Calculated properties

compound & system & theory & remark & result \\
\hline
initially bare Ge(100), with buckled dimers (p(2×2)), then modified (added Cl: 6.3 per nm²) & recoil ejection of GeCl from the surface, kick along the outward normal to the group GeCl as a whole, which has 3 Ge-Ge bonds to the surface and whose Ge lies 2.03 Å below the highest atom, 1.28 nm² cell at 0 K, one trajectory after a recoil of 6.591 eV & r2SCAN molecular dynamics & - & vertical displacement of GeCl at 15.8 fs 0.53 Å; vertical displacement of GeCl at 32.64 fs 1.03 Å; vertical displacement of GeCl at 51.77 fs 1.50 Å; vertical displacement of GeCl at 78.95 fs 2.08 Å; vertical displacement of GeCl at 105.03 fs 2.57 Å; vertical displacement of GeCl at 131.23 fs 3.02 Å \\
alpha-Al$_2$O$_3$ & Tc dopant on an Al site, charge +1, spin 3/2, about C3 symmetry, nucleus: Tc with 6 O at 1.96 to 2.00 Å, part of the defect and with the most spin & DD-PBE0 on HSE06 geometries & not checked against measurements & quadrupole coupling constant C$_Q$ of ⁹⁹Tc -2.51 MHz \\